First-principles data

According to LAK on r2SCAN geometries, an O atom (bonded to 1 Ga and 2 Zn; 3.97 Å from the defect) at an O vacancy holding two H (charge +2; as one H on metal and a hydroxyl; the missing O was bonded to 2 In and 1 Ga; nearest metals Ga at 1.9 Å, In at 2.0 Å, In at 2.3 Å, Ga at 3.3 Å and Zn at 3.6 Å) in InGaZnO$_{4}$ quenched into the amorphous state at 3 K ps⁻¹ (remark: such values missed their lab check; a learned potential made the glass) has a ¹⁷O C_Q of 4.33 MHz. According to LAK on r2SCAN geometries, an O atom (bonded to 2 Ga and 1 Zn; to 2 Ga and 2 Zn without the defect; 2.84 Å from the defect) at an O vacancy holding one H (charge -1; as H on metal; the missing O was bonded to 2 Ga and 1 Zn; nearest metals Ga at 1.3 Å, Ga at 2.0 Å, Zn at 2.1 Å, Ga at 3.1 Å and Ga at 3.3 Å) in amorphous Ga-Zn-O with Ga:Zn = 2:1 (remark: such values missed their lab check; a learned potential made the glass; metals trap two of the electrons, and in HSE06 such forms are almost never as stable as charge +1) has a ¹⁷O C_Q of 4.64 MHz. According to DFT-r2SCAN, an O atom (bonded to 1 In, 1 Ga and 2 Zn; 3.69 Å from the defect) at interstitial H (charge +1; as a hydroxyl; nearest metals Zn at 2.5 Å, Zn at 2.6 Å, In at 2.8 Å, Zn at 2.9 Å and Zn at 3.0 Å) in amorphous In-Ga-Zn oxide (In:Ga:Zn = 2:1:2) (remark: such values missed their lab check; a learned potential made the glass) has a ¹⁷O C_Q of 3.49 MHz and an electric-field-gradient (EFG) asymmetry η of 0.86.